DFT results

Sr3HfAl2O9 (P-3m1), neutral Sr vacancy (site 1 of 2), 45-atom cell, from the pure elements
functional: HSE06
remark: doubtful: it includes the strain energy of another functional's geometry
ΔE_f: 10.78 eV

monoclinic Mg₃CdZn₂Te₆ (No. 8), neutral Cd(Mg) defect (site 3 of 3), 36-atom cell, from the pure elements
functional: HSE06
remark: doubtful: it includes the strain energy of another functional's geometry
ΔE_f: 0.89 eV

Cs4AuBr3 (Cmmm), neutral Au vacancy, 32-atom cell, from the pure elements
functional: r2SCAN
ΔE_f: 0.75 eV

hexagonal Mg₂Ni₃In (No. 194), neutral Va(In) defect, 36-atom cell, from the pure elements
functional: HSE06
remark: doubtful: it includes the strain energy of another functional's geometry
ΔE_f: 2.00 eV

cubic MgMoFe₄ (No. 216), neutral Va(Mg) defect, 24-atom cell, from the pure elements
functional: PBEsol
remark: doubtful
ΔE_f: 2.38 eV

rhombohedral Nb₂W₃Mo₂ (No. 166), neutral Mo(Nb) defect, 28-atom cell, from the pure elements
functional: HSE06
remark: doubtful: it includes the strain energy of another functional's geometry
ΔE_f: 0.29 eV

In3AlAsSb3 (P3m1), neutral As-on-Sb antisite (site 1 of 3), 32-atom cell, from the pure elements
functional: LDA
remark: doubtful: it includes the strain energy of another functional's geometry
ΔE_f: -0.10 eV

monoclinic ZrSn₃S₇Se (No. 6), neutral Va(S) defect (site 3 of 7), 36-atom cell, from the pure elements
functional: HSE06+D3(BJ)
remark: doubtful: it includes the strain energy of another functional's geometry
ΔE_f: 2.11 eV

orthorhombic HfZrSn (No. 62), neutral Va(Sn) defect, 24-atom cell, from the pure elements
functional: OFR2
remark: doubtful: it includes the strain energy of another functional's geometry
ΔE_f: 3.79 eV

ordered Hf₀.₈Zr₀.₂S₁.₆Te₀.₄, neutral Va(S) defect (site 2 of 4) in a sheet, 30-atom cell, from the pure elements
functional: r2SCAN
ΔE_f: 3.98 eV

monoclinic Sc₂I₃ (No. 12), neutral Va(I) defect (site 1 of 3), 30-atom cell, Sc-rich
functional: r2SCAN+D3(BJ)-ATM
ΔE_f: 1.00 eV

tetragonal Y₅Zn₂Bi (No. 140), neutral Va(Y) defect (12-fold site), 32-atom cell, from the pure elements
functional: HSE06
remark: doubtful: it includes the strain energy of another functional's geometry
ΔE_f: 2.08 eV

trigonal HfPtS₂Se₂ (No. 164), neutral Pt(Se) defect, 24-atom cell, from the pure elements
functional: r2SCAN+rVV10
ΔE_f: 1.76 eV

trigonal ordered Hf₀.₆Zr₀.₄S₁.₂Se₀.₈ (No. 156), neutral Va(Se) defect (site 3 of 4), 45-atom cell, from the pure elements
functional: r2SCAN+D3(BJ)
ΔE_f: 3.33 eV

tetragonal La₂Ir₃NiP₄ (No. 115), neutral P(Ni) defect, 40-atom cell, from the pure elements
functional: HSE06
remark: doubtful: it includes the strain energy of another functional's geometry
ΔE_f: 0.28 eV

tetragonal ordered TiPdNiIn₀.₅Al₀.₅ (No. 115), neutral Va(Ti) defect (8-fold site), 32-atom cell, from the pure elements
functional: HSE06
remark: doubtful: it includes the strain energy of another functional's geometry
ΔE_f: 2.47 eV

tetragonal Ca₂MgPt₄Al₃ (No. 115), neutral Va(Ca) defect, 40-atom cell, from the pure elements
functional: r2SCAN+SOC
remark: doubtful: it includes the strain energy of another functional's geometry
ΔE_f: 3.29 eV

orthorhombic CaLa₂Cu₄Si₄ (No. 71), neutral Va(Si) defect (3-fold site), 33-atom cell, from the pure elements
functional: MACE-MPA-0 (machine-learned potential)
ΔE_f: 2.17 eV

PdNiGe (P4/nmm), neutral He interstitial, 24-atom cell, from the pure elements
functional: PBEsol
ΔE_f: 3.33 eV

monoclinic In₅GaP₃As₃ (No. 8), neutral Va(In) defect (site 5 of 5), 36-atom cell, from the pure elements
functional: SevenNet-l3i5 (machine-learned potential)
ΔE_f: 2.29 eV

tetragonal Ti₃Mo₂Ni (No. 123), neutral Va(Ni) defect, 24-atom cell, from the pure elements
functional: LDA
remark: doubtful: it includes the strain energy of another functional's geometry
ΔE_f: 2.41 eV

monoclinic ordered W₀.₅Mo₀.₅S₀.₅Se₁.₅ (No. 11), neutral Va(W) defect, 24-atom cell, from the pure elements
functional: r2SCAN
remark: doubtful: it includes the strain energy of another functional's geometry
ΔE_f: 4.87 eV

orthorhombic Zr₂MoSi₆ (No. 21), neutral Va(Si) defect (next to 3 Mo, 5 Si and 2 Zr), 36-atom cell, from the pure elements
functional: r2SCAN
ΔE_f: 2.20 eV

hexagonal Sc₃GeN₂ (No. 194), neutral Va(Sc) defect (6-fold site), 36-atom cell, from the pure elements
functional: PBEsol
ΔE_f: 5.06 eV